Computed values

Crystal, Symmetry, Case, Functional, Remark, Result
Pt3NiCuAl7, Amm2, "point defect Ni_Pt^× (next to 7 Al and 1 Ni), simulation box of 24 atoms", WC, -, density of states within about 0.4 eV of the Fermi level 0.393 states/eV per atom
Y2CF2, P-3m1, -, HSE06, -, calculated smallest direct gap 2.152 eV
RbLiRhF6, P312, "(11-20) surface, 7.9 Å film", r²SCAN+rVV10, -, largest spin moment on one atom 0.617 μB
rocksaline MgMoN2, -, -, r²SCAN, -, mean electron effective mass 0.61 m_e
BiBr3, R-3, -, HISS, -, calculated band gap 3.83 eV
Rh3Pd, I4/mmm, "(100) slab, d_slab = 3.8 Å", r²SCAN, -, surface energy 2.31 J/m2
Ga5As3Se3, Pmm2, "point defect Te_As (site 1 of 2), 1 out of 12", rVV10, -, calculated gap between filled and empty levels 0.000 eV
InGa4P3As2, I-4m2, "Ge substituting for As, 1 in 6", r²SCAN+rVV10, -, substitution energy 1.36 eV
Co6Ni7Cu, P3m1, -, AM05, -, density of states within about 0.4 eV of the Fermi level 1.159 states/eV per atom; spin polarisation near the Fermi level -62.58 %; largest spin moment on one atom 1.664 μB
ZnMn2SnO6, R3, "point defect Mn_Sn^×, simulation box of 40 atoms", r²SCAN+rVV10, -, calculated widest gap near the Fermi level 0.561 eV; calculated gap between filled and empty levels 0.467 eV
TaMo2Se6, Cm, -, rev-vdW-DF2, -, volume 20.8 Å³/atom
Li2TiO3, C2/c, "point defect Li_Ti^×, simulation box of 36 atoms", r²SCAN, -, mean outward shift of the defect site's first shell of neighbours 0.042 Å; largest shift of a host atom 0.133 Å
Na4SnSe4, P-421c, "(001) surface, 7.3 Å film", PBEsol, -, surface energy 0.33 J/m2
ordered Zr0.5Ti0.5N, P-3m1, "(10-10) slab, d_slab = 6.3 Å", r²SCAN, -, mean distance to the nearest neighbour 2.039 Å; distance between the film's outermost nuclei 5.338 Å; shortest distance between two atoms 1.909 Å
Ag2Cu, P4/mmm, "point defect N_i^×, simulation box of 24 atoms", PBEsol, -, density of states within about 0.4 eV of the Fermi level 0.310 states/eV per atom
Ag2PdSn, P-6m2, "point defect Li_Pd, 1 out of 9", PBEsol, -, substitution energy -0.80 eV
ScCu4P2, P42/mnm, "point defect V_P^×, simulation box of 28 atoms", HISS, -, density of states within about 0.4 eV of the Fermi level 0.216 states/eV per atom
PdSeS, P3m1, "point defect Cl_S, 1 out of 9", PET-OMAD-S (machine-learned potential), doubtful: it includes the strain energy of another functional's geometry, substitution energy -0.11 eV
La3Pt9ZnB2, P-3m1, "point defect C_B, 1 out of 4", OFR2, doubtful: it includes the strain energy of another functional's geometry, substitution energy 1.98 eV
Ti2V2C3N, R-3m, -, LDA, -, density of states within about 0.4 eV of the Fermi level 0.446 states/eV per atom
NbOBrI2, C2, "point defect V_Br^×, 30-atom cell, chemical potentials of the pure elements", PBEsol, doubtful: it includes the strain energy of another functional's geometry, formation energy 2.51 eV
ZrCuAgSi2, F222, -, r²SCAN, -, volume 15.6 Å³/atom
ZrTiSn, P-62m, "(10-10) surface, 6.4 Å film", LDA, -, work function 3.58 eV
ordered GaTe0.5Se0.5, P3m1, "sheet, number of layers: 1", MS2, "doubtful: the run may have ended in a false, metastable or unconverged electronic or spin state", ionization energy 5.27 eV